First-principles data

MgZnSi$_2$O$_6$ (space group #23) / PBEsol / volume: 14.1 Å³ per atom